First-principles data

crystal, case, theory, remark, result
polar o-phase (Pca21) ZrO2 (001) film with 6 layers of metal ions and vacuum on both sides, "polar axis c, with 2 NH3 taken up on each face per 27 Å² cell, faces named by its polarization as cut", PBEsol on r2SCAN+rVV10 geometries, "not checked against measurements; the film left that phase as it relaxed, and what it became depends on the search; rough, as the bare film leaves this phase", adsorption energy per NH3 relative to the bare film (negative if favorable) -0.965 eV
a free-standing (001) film of 6 cation layers cut from polar orthorhombic (Pca21) Hf0.5Zr0.5O2, "polar axis c, Hf and Zr in alternate planes, 1×2 cell, with 2 × (OH⁻ added on the positive face and H⁺ added on the negative face) per 53 Å² cell", HSE06 on r2SCAN+rVV10 geometries, "not checked against measurements; rough, as the bare film leaves this phase", "reaction energy ΔE per +/− charge pair deposited on the surfaces of the adsorbate-free slab, with H2O as reactant (negative if downhill) -0.976 eV"
polar o-phase (Pca21) HfO2 (001) film with 6 layers of metal ions and vacuum on both sides, "polar axis c, with 2 × (O added as a peroxide) on each face per 26 Å² cell, faces named by its polarization as cut", r2SCAN on r2SCAN+rVV10 geometries, "not checked against measurements; the film left that phase as it relaxed, and what it became depends on the search; rough, as the bare film leaves this phase", reaction energy per O added to the bare film as a peroxide from O2 (negative if favourable) 0.367 eV